Calculated properties

We ran PBE0-D3(BJ)/SMD//B3LYP-D4 on the aqueous reaction Si(NH2)F2-NHSiH3 + H2PO4⁻ (Si–N scission, SiN_x cluster model) (3 added explicit waters, c(etchant) = 1 mol/L, associative path instead of the lowest path located) (remark: this method missed its lab check; the vibrations don't confirm a saddle; ωB97M-V's Si-N barriers are far below those from measured etch rates) and found that its Gibbs free energy barrier at 25 °C (largest rise from the reactants or any preceding minimum) is 35.1 kJ mol⁻¹.

We ran DLPNO-CCSD(T)/CBS//B3LYP-D4 plus ωB97M-V/SMD solvation on the Ge–H bond of GeH2(SiH3)–H, a SiGe cluster model, cleaved by HF with H3O⁺ in water (extra explicit H2O: 3, etchant: 1 mol/L, preassociated, pathway: direct, no adduct) (remark: this method missed its lab check; ωB97M-V's barriers for Ge and SiGe are far above those from measured etch rates) and found that its Gibbs free energy barrier at 25 °C (largest rise from the reactants or any preceding minimum) is 148.9 kJ mol⁻¹ and its log10 of the per-bond transition state theory rate in s⁻¹ at 25 °C with 1 M preformed etchant complex is -13.3.

We ran LC-ωPBE-D3(BJ)/SMD//B3LYP-D4 on the aqueous cleavage of the Sn-O bond of Sn(OH)F2-OSn(OH)3 (a cluster model of SnO2) by F⁻ (3 further explicit waters, etchant at 1 mol/L, a path on which the metal first binds the new group) (remark: this method missed its lab check; the metal has fewer neighbors than in many solids, so may react far more easily than its film; the metal may hold too few waters; ωB97M-V's barriers on metals are below measured ones; forms with a further bridge, which can be much lower, were left out) and found that its Gibbs free energy barrier at 25 °C (largest rise from the reactants or any preceding minimum) is 71.1 kJ mol⁻¹ and its log10 of the pseudo-first-order Eyring rate constant per bond in s⁻¹ at 25 °C and 1 mol/L etchant is 0.3.

We ran ωB97M-V/C-PCM//B3LYP-D4 on the aqueous cleavage of the Hf-O bond of Hf(OH)3-OTi(OH)3 (a cluster model of doped or mixed HfO2) by HCl (3 further explicit waters, etchant at 1 mol/L, its parts already together, a path on which the metal first binds the new group) (remark: this method missed its lab check; the metal has fewer neighbors than in many solids, so may react far more easily than its film; the metal may hold too few waters; ωB97M-V's barriers on metals are below measured ones; forms with a further bridge, which can be much lower, were left out) and found that its Gibbs free energy barrier at 25 °C (largest rise from the reactants or any preceding minimum) is 65.3 kJ mol⁻¹ and its log10 of the per-bond transition state theory rate in s⁻¹ at 25 °C with 1 M preformed etchant complex is 1.3.

We ran LC-ωPBE-D3(BJ)/SMD//B3LYP-D4 on the aqueous cleavage of the Ge-Ge bond of Ge(OGeH3)2(GeH3)-GeH3 (a cluster model of germanium under its native oxide) by water (associative mechanism, in pure water, 3 extra water molecules treated explicitly) (remark: this method missed its lab check; ωB97M-V's barriers for Ge and SiGe are far above those from measured etch rates) and found that its Gibbs free energy barrier at 25 °C (largest rise from the reactants or any preceding minimum) is 150.2 kJ mol⁻¹ and its common logarithm of the transition-state theory (TST) rate per bond per second in pure water at 25 °C is -13.5.

We ran ωB97M-V/SMD//B3LYP-D4 on the aqueous GeH(SiH3)2-OH + HCl reaction (Ge–O cleavage, SiGe cluster model) (associative route in 1 M pre-associated etchant with 3 extra explicit solvent waters) (remark: this method missed its lab check) and found that its Gibbs free energy barrier at 25 °C (largest rise from the reactants or any preceding minimum) is 15.8 kJ mol⁻¹ and its log10 of the per-bond transition state theory rate in s⁻¹ at 25 °C with 1 M preformed etchant complex is 10.0.

When the aqueous cleavage of the V-O bond of VO(OH)2-OVO(OH)2 (a cluster model of V2O5) by HF2⁻ (3 further explicit waters, etchant at 1 mol/L, an alternative to the lowest path found, a path on which the metal first binds the new group) is calculated with ωB97M-V/C-PCM//B3LYP-D4 (remark: this method missed its lab check; the metal has fewer neighbors than in many solids, so may react far more easily than its film; the metal may hold too few waters; ωB97M-V's barriers on metals are below measured ones; forms with a further bridge, which can be much lower, were left out), the Gibbs free energy barrier at 25 °C (largest rise from the reactants or any preceding minimum) is 35.1 kJ mol⁻¹.

When H3O⁺-mediated acid hydrolysis of SiF3-H at the silicon–hydrogen bond in aqueous media (3 additional explicit water molecules, 1 M etchant, associative mechanism) is calculated with r2SCAN-D4/SMD//B3LYP-D4 (remark: this method missed its lab check; probably too high, as the hydronium must stay beside the bond), the Gibbs free energy barrier at 25 °C (largest rise from the reactants or any preceding minimum) is 88.3 kJ mol⁻¹ and the log10 of the pseudo-first-order Eyring rate constant per bond in s⁻¹ at 25 °C and 1 mol/L etchant is -2.7.

When aqueous-phase HCl attack cleaving the Zr–N linkage of the ZrF3-NH2 cluster representing an oxidized zirconium nitride surface (3 additional explicit water molecules, 1 M preassociated etchant, incoming ligand binds to the metal first) is calculated with ωB97M-V/C-PCM//B3LYP-D4 (remark: this method missed its lab check; the metal has fewer neighbors than in many solids, so may react far more easily than its film; the metal may hold too few waters; ωB97M-V's barriers on metals are below measured ones), the Gibbs free energy barrier at 25 °C (largest rise from the reactants or any preceding minimum) is 38.0 kJ mol⁻¹ and the log10 of the per-bond transition state theory rate in s⁻¹ at 25 °C with 1 M preformed etchant complex is 6.1.

We ran ωB97M-V/C-PCM//B3LYP-D4 on the Si-Si cleavage step of SiGe etching by aqueous HF (modeled with the Si(OH)3-Si(SiH3)2GeH3 cluster) (3 additional explicit water molecules, 1 M etchant, associative mechanism) (remark: this method missed its lab check) and found that its Gibbs free energy barrier at 25 °C (largest rise from the reactants or any preceding minimum) is 61.7 kJ mol⁻¹ and its log10 of the pseudo-first-order Eyring rate constant per bond in s⁻¹ at 25 °C and 1 mol/L etchant is 2.0.

When the Si-C hydrolysis step in acidic wet etching of low-k OSG (modeled by the Si(OH)3-CH3 cluster) with aqueous H3O⁺ (2 explicit H2O added, c(etchant) = 1 mol/L, alternative path other than the lowest found, dissociative) is calculated with ωB97M-V/SMD//B3LYP-D4 (remark: this method missed its lab check; probably too high, as the hydronium must stay beside the bond), the Gibbs free energy barrier at 25 °C (largest rise from the reactants or any preceding minimum) is 170.6 kJ mol⁻¹.

We ran ωB97M-V/SMD//B3LYP-D4 on the oxidation of the Si–Ge bond in the SiGe cluster model SiH2(GeH3)-GeH3 by HO2⁻ in water (no further explicit waters, etchant at 1 mol/L, an alternative to the lowest path found, multistep oxidation) (remark: this method missed its lab check; rough, as a constrained structure stands in for a saddle; with so few waters the barrier may be far off; ωB97M-V's barriers for Ge and SiGe are far above those from measured etch rates) and found that its Gibbs free energy barrier at 25 °C (largest rise from the reactants or any preceding minimum) is 45.0 kJ mol⁻¹.

We ran ωB97M-V/SMD//B3LYP-D4 on the aqueous cleavage of the Si-F bond of Si(SiH3)3-F (a cluster model of silicon after a halogen's etch) by acid hydrolysis with H3O⁺ (4 further explicit waters, etchant at 1 mol/L, an alternative to the lowest path found, direct path with no adduct) (remark: this method missed its lab check; probably too high, as the hydronium must stay beside the bond) and found that its Gibbs free energy barrier at 25 °C (largest rise from the reactants or any preceding minimum) is 72.9 kJ mol⁻¹.

We ran LC-ωPBE-D3(BJ)/SMD//B3LYP-D4 on aqueous-phase scission of the silicon–germanium bond in Si(OH)F2-GeH3 (a molecular model for SiGe) by the OH⁻ ion (3 additional explicit water molecules, 1 M etchant, associative mechanism) (remark: this method missed its lab check; ωB97M-V's barriers for Ge and SiGe are far above those from measured etch rates) and found that its Gibbs free energy barrier at 25 °C (largest rise from the reactants or any preceding minimum) is 47.7 kJ mol⁻¹ and its log10 of the pseudo-first-order Eyring rate constant per bond in s⁻¹ at 25 °C and 1 mol/L etchant is 4.4.

When the aqueous cleavage of the Si-Si bond of SiF3-Si(SiH3)2GeH3 (a cluster model of SiGe) by OH⁻ (3 further explicit waters, etchant at 1 mol/L, associative path) is calculated with LC-ωPBE-D3(BJ)/SMD//B3LYP-D4 (remark: this method missed its lab check), the Gibbs free energy barrier at 25 °C (largest rise from the reactants or any preceding minimum) is 69.4 kJ mol⁻¹ and the log10 of the pseudo-first-order Eyring rate constant per bond in s⁻¹ at 25 °C and 1 mol/L etchant is 0.6.

We ran PBE0-D3(BJ)/SMD//B3LYP-D4 on the splitting of Si(CH2SiH3)(OH)2-NHSiH3 (model cluster for SiCN) at its Si–N bond by aqueous HF with two etchant molecules taking part (associative route in 1 M pre-associated etchant with 3 extra explicit solvent waters) (remark: this method missed its lab check; ωB97M-V's Si-N barriers are far below those from measured etch rates) and found that its Gibbs free energy barrier at 25 °C (largest rise from the reactants or any preceding minimum) is 44.7 kJ mol⁻¹ and its log10 of the per-bond transition state theory rate in s⁻¹ at 25 °C with 1 M preformed etchant complex is 5.0.